Calculated properties

When tetragonal Pd<sub>3</sub>TaMg<sub>2</sub> (space group P4/mmm) is calculated with DFT-HSE06, the calculated band gap is 0.00 eV. When tetragonal Al<sub>2</sub>RuCu (space group P4/mmm) (m/n superlattice, m = 3, n = 3) is calculated with DFT-HSE06, the calculated band gap is 0.00 eV.